Ti4C2AsSe in P-6m2, #187, in the unit cell of Hf4C2AsSe / PBEsol / average DOS within approximately ±0.2 eV of the Fermi level 0.595 states/eV per atom
B5P2BiSb2 in R3m, #160 / PET-OMat-S (machine-learned potential) / modulus of rigidity (Hill average) 84.01 GPa / E_VRH 200.7 GPa / elastic stiffness coefficient c11 224.4 GPa / elastic stiffness coefficient c12 52.58 GPa / elastic stiffness coefficient c13 43.61 GPa / elastic stiffness coefficient c33 258.0 GPa
W2CrTe4Se2 in P3m1, #156, ferromagnetic (10-10) planes stacked antiferromagnetically / HSE06 / total magnetic moment per atom 0.00 μ_B/atom
WMo2S3Se3 in Cm, #8 / rVV10 (remark: doubtful) / conduction-band effective mass 0.70 m₀